DFT results

GaLuRb2Cl6 (R-3); r²SCAN (remark: doubtful: the cell is unstable against strain in DFT); elastic stiffness c11 27.94 GPa; elastic stiffness c12 23.67 GPa; elastic stiffness c13 13.27 GPa; elastic stiffness c33 19.98 GPa; elastic stiffness c44 -11.79 GPa
InGaNBi (Pm); PET-OMat-S (machine-learned potential); frequency of the lowest Γ-point optical mode (negative values denote imaginary frequencies) 24.23 cm-1
Ga2Cu2ScCa (P-3m1); MACE-MPA-0 (machine-learned potential); B_0 54 GPa
Al2Ga3As4Sb (R3m), on the lattice of Ga3Al2P4Sb; HSE06; calculated VBM–CBM gap 0.89 eV
Zn4Se3Te (Cm); evGW0@r2SCAN; calculated VBM–CBM gap 2.31 eV
CO2 (R-3m); DD-PBE0; calculated VBM–CBM gap 12.02 eV
LaCa (P-3m1); LDA (VWN); calculated VBM–CBM gap 0.00 eV
GaMnP2O8 (C2); HSE06; maximum spin magnetic moment on a single atom 3.377 μB